1. polar orthorhombic (Pca21) HfO2 with Sc on 6.25% of the cation sites and compensating vacancies on 1.56% of the O sites, (001) film at +1% biaxial strain, one quasi-random Hf30Sc2O63 cell, lowest unconstrained path found for polarization reversal in 32 formula units: HSE06 on r2SCAN+rVV10 geometries calculated E_gap (at the transition state) 5.3 eV
2. RP-phase Sr5Ti4O13 with 2 Ba_Sr per 2 f.u., lowest arrangement found, stress-free, space group Cm: DD-PBE0 on r2SCAN+rVV10 geometries (remark: not checked against measurements) calculated E_gap 3.2 eV
3. Ba/Hf co-doped SrTiO3 perovskite (2 Ba replacing Sr and 2 Hf replacing Ti per 8 f.u.), one quasi-random cell, stress-free, space group Cc: DD-PBE0 on r2SCAN+rVV10 geometries (remark: not checked against measurements) calculated E_gap 4.0 eV
4. rock-salt MgO with 1 Ti for Mg and 2 Li for Mg in 16 formula units, lowest arrangement found, stress-free, space group I4/mmm: DFT-LDA (remark: not checked against measurements) calculated E_gap 3.1 eV
5. P-doped layered hexagonal Al0.67Sc0.33N, held flat, with P on 4.17% of anion sites, stress-free, one quasi-random Al32Sc16P2N46 cell: HSE06 on r2SCAN+rVV10 geometries (remark: this method missed its lab check) calculated E_gap (counting any defect levels) 2.5 eV
6. Pca2₁ Hf0.5Zr0.5O2 with 6.25% Ba on cation sites, compensated by vacancies on 3.12% of O sites, clamped to the polar phase's (001) plane at +2% biaxial strain, in its own lowest orientation, one quasi-random Hf15Zr15Ba2O62 cell: HSE06 on r2SCAN+rVV10 geometries (remark: not checked against measurements) calculated E_gap (counting any defect levels) 5.3 eV
7. ZnS in the flat-layer P6_3/mmc-type hexagonal structure (planarity imposed), 41.7% of cation sites occupied by Mg, stress-free, one quasi-random Zn28Mg20S48 cell: r2SCAN meta-GGA (remark: the same calculation in HSE06 missed its lab check) calculated E_gap (counting any defect levels) 2.2 eV
8. Ga-doped tetragonal (P42/nmc) ZrO2 with Ga on 12.5% of cation sites and compensating vacancies on 3.12% of O sites, clamped to the polar phase's (001) plane at -2% biaxial strain, in its own lowest orientation, one quasi-random Zr28Ga4O62 cell: HSE06 on r2SCAN+rVV10 geometries (remark: not checked against measurements; the tetragonal cell is distorted, and is tetragonal only on average) calculated E_gap (counting any defect levels) 5.4 eV
9. a 6-layer stack of WS2 in AbA BcB CaC AbA CaC AbA stacking, sites lettered from the bottom, anions in capitals: HSE06 on r2SCAN+rVV10 geometries (remark: not checked against measurements) calculated E_gap 1.6 eV
10. polar orthorhombic (Pca21) ZrO2 with V on 6.25% of the cation sites and N on 3.12% of the anion sites, stress-free, one quasi-random Zr30V2O62N2 cell, uniform polarization reversal through the tetragonal structure: HSE06 on r2SCAN+rVV10 geometries calculated E_gap (at the transition state) 3.4 eV
11. rock salt AlN with Zn on 12.5% of the cation sites and Ge on 12.5% of the cation sites, stress-free, one quasi-random Al36Zn6Ge6N48 cell: DFT-LDA (remark: the same calculation in HSE06 missed its lab check) calculated E_gap (counting any defect levels) 1.8 eV
12. cation-anion co-doped Hf0.5Zr0.5O2 (Sc on 6.25% of metal sites, H on 3.12% of anion sites) in the antipolar orthorhombic Pbca phase, stress-free, one quasi-random Hf15Zr15Sc2O62H2 cell: HSE06 on r2SCAN+rVV10 geometries (remark: not checked against measurements) calculated E_gap (counting any defect levels) 5.5 eV
13. wurtzite ZnO doped with Hf (4.17% of cation sites), charge-compensated by cation vacancies (4.17% of cation sites), stress-free, one quasi-random Zn44Hf2O48 cell, uniform polarization reversal through the layered hexagonal structure: HSE06 on r2SCAN+rVV10 geometries calculated E_gap (at the transition state) 2.6 eV
14. cubic rocksalt (B1) Al0.67Sc0.33N with zinc and silicon substituting 2.08% and 2.08% of the cations, respectively, stress-free, one quasi-random Al30Sc16SiZnN48 cell: HSE06 on r2SCAN+rVV10 geometries (remark: this method missed its lab check) calculated E_gap (counting any defect levels) 2.6 eV
15. tetragonal (P42/nmc) Hf0.5Zr0.5O2 with uncompensated vacancies on 3.12% of the O sites, clamped to the polar phase's (001) plane at -2% biaxial strain, in its own lowest orientation, one quasi-random Hf16Zr16O62 cell: DFT-LDA (remark: not checked against measurements) calculated E_gap (counting any defect levels) 0.9 eV
16. Pca2₁ ZrO2 with 6.25% Ga on cation sites, compensated by vacancies on 1.56% of O sites, clamped to the polar phase's (001) plane at +3% biaxial strain, in its own lowest orientation, one quasi-random Zr30Ga2O63 cell: HSE06 on r2SCAN+rVV10 geometries (remark: not checked against measurements) calculated E_gap (counting any defect levels) 5.1 eV
17. Mg-doped tetragonal (P42/nmc) Hf0.75Zr0.25O2 with Mg on 3.12% of cation sites and compensating vacancies on 1.56% of O sites, stress-free, one quasi-random Hf23Zr8MgO63 cell: DFT (PBEsol) (remark: not checked against measurements) calculated E_gap (counting any defect levels) 4.2 eV
18. polar orthorhombic (Pca21) Hf0.5Zr0.5O2 with Al on 3.12% of the cation sites and H on 1.56% of the anion sites, stress-free, one quasi-random Zr16Hf15AlO63H cell: r2SCAN meta-GGA (remark: not checked against measurements) calculated E_gap (counting any defect levels) 4.5 eV
19. SnSSe (S-Sn-Se upward) on HfSe2, AbC BaC stacked heterobilayer, sites lettered from the bottom, anions in capitals, strained to a common lattice: HSE06 on r2SCAN+rVV10 geometries (remark: not checked against measurements) calculated E_gap 0.9 eV
20. Pca2₁ ZrO2 with 6.25% Lu on cation sites, compensated by vacancies on 1.56% of O sites, (111) film at +2% biaxial strain, one quasi-random Zr30Lu2O63 cell, uniform polarization reversal with the polar and spacer layers swapping roles: HSE06 on r2SCAN+rVV10 geometries calculated E_gap (at the transition state) 5.2 eV
21. 180° domain wall of (110) orientation in Hf0.75Zr0.25O2 in its polar orthorhombic Pca2_1 structure, with the tetragonal pattern reversed and the polar layers in register, cations ordered with one Zr in each 12-atom cell: HSE06 on r2SCAN+rVV10 geometries (remark: not checked against measurements) calculated E_gap (of a single domain, on the supercell's k-mesh) 5.8 eV, calculated E_gap (with the walls, on the supercell's k-mesh) 5.8 eV, E_VBM − E_VBM(single domain) -0.02 eV, Ec − Ec(single domain) 0.00 eV
22. monoclinic Hf0.5Zr0.5O2 (P21/c) alloyed with Al and Mo at 12.5% and 6.25% of the metal sites, respectively, stress-free, one quasi-random Hf13Zr13Al4Mo2O64 cell: HSE06 hybrid DFT (remark: not checked against measurements) calculated E_gap (counting any defect levels) 3.5 eV
23. antipolar orthorhombic (Pbca) ZrO2 with Ba on 6.25% of the cation sites and compensating vacancies on 3.12% of the O sites, clamped to the polar phase's (111) plane at 0% biaxial strain, in its own lowest orientation, one quasi-random Zr30Ba2O62 cell: HSE06 on r2SCAN+rVV10 geometries (remark: not checked against measurements) calculated E_gap (counting any defect levels) 5.3 eV
24. Al0.75Sc0.25N with dual cation substitution by Ca (4.17%) and Hf (4.17%) in the layered-hexagonal (h-BN-type) phase, layers held planar, stress-free, one quasi-random Al32Sc12Hf2Ca2N48 cell: HSE06 on r2SCAN+rVV10 geometries (remark: this method missed its lab check) calculated E_gap (counting any defect levels) 2.9 eV